We ran r2SCAN + Landauer transport on interstitial F solute at the asymmetric 52.2° Σ75 (3 -4 0)/(2 -11 10) boundary in fcc Cu (site ranked 21 of 62 by stability with a machine-learned interatomic potential (1 = most stable), 1.04 solute atoms/nm²) (remark: this method missed its lab check on pure metals' clean boundaries; the solute changed the boundary's structure; may depend on the cell's size) and found that its added area-specific resistance vs. the undoped boundary is 0.049 fΩ m², its area-normalized resistance is 0.245 fΩ m², its average probability of electron reflection is 22.2 % and its area-normalized Landauer conductance is 0.9085 ×10¹⁵ S/m².